* non-crystalline In–Ga–Zn oxide with [In]:[Ga]:[Zn] = 3:1:1, O atom (bonded to 3 In and 1 Ga; 2.85 Å from the defect) at an O vacancy (charge 0; the missing O was bonded to 4 In; nearest metals In at 1.8 Å, In at 2.1 Å, In at 2.4 Å, In at 2.6 Å and In at 3.8 Å): r²SCAN (remark: not checked against measurements; a learned potential made the glass; with the core hole its sign may differ) initial-state O 1s binding-energy shift (relative to its element's mean in the defect-free film) 0.74 eV, initial-state O 1s binding-energy shift (relative to the same atom without the defect) 0.29 eV
* amorphous InZnO_x (In/Zn = 1/1), Zn atom (bonded to 4 O; 2.97 Å from the defect) at an O vacancy with one H 4.6 Å away (charge -1; as H on metal; the missing O was bonded to 3 In and 1 Zn; the metals nearest to the vacant site are In at 1.7 Å, In at 2.3 Å, In at 2.5 Å, In at 2.5 Å and Zn at 3.5 Å): LAK on r²SCAN geometries (remark: such values missed their lab check; a learned potential made the glass; it may ionize in a larger cell; metals trap two of the electrons, and in HSE06 such forms are almost never as stable as charge +1; the sign means little, as η is near 1) quadrupole coupling C_Q of ⁶⁷Zn 15.7 MHz